First-principles data

Calculations on YPd5Sb (P4/mmm) with HSE06 hybrid DFT yield a lowest optical phonon frequency at Γ (imaginary shown as negative) of 98.71 cm^-1.
With HSE06 hybrid DFT, we obtain for AuW5 (Cmmm) (constrained to the Ta5Au lattice) a lowest optical phonon frequency at Γ (imaginary shown as negative) of -29.05 cm^-1.
With PET-OMat-S (machine-learned potential), we obtain for SnVZr (I4/mmm) a lowest optical phonon frequency at Γ (imaginary shown as negative) of 89.34 cm^-1.
Calculations on FNa3Te (Pm-3m) (+2.4% axial strain in the [111] direction) with r²SCAN+D4 yield a lowest optical phonon frequency at Γ (imaginary shown as negative) of 102.5 cm^-1, an average electronic part of the relative permittivity of 3.712, a directionally averaged long-wavelength refractive index of 1.927 and an optical anisotropy Δn (ne − no) of 0.018.
With HSE06 hybrid DFT, we obtain for Cu2Ge (Fm-3m) a lowest optical phonon frequency at Γ (imaginary shown as negative) of 136.2 cm^-1.
Calculations on AsGa4NP2 (R3m) (6 GPa) with r2SCAN meta-GGA yield a lowest optical phonon frequency at Γ (imaginary shown as negative) of 55.98 cm^-1.
Calculations on AlSe3TeTlZn (P1) with PET-OMAD-S (machine-learned potential) yield a lowest optical phonon frequency at Γ (imaginary shown as negative) of 56.59 cm^-1.
With MACE-MPA-0 (machine-learned potential), we obtain for Nb7Au (P4/mmm) (at 4 GPa) a lowest optical phonon frequency at Γ (imaginary shown as negative) of 97.82 cm^-1.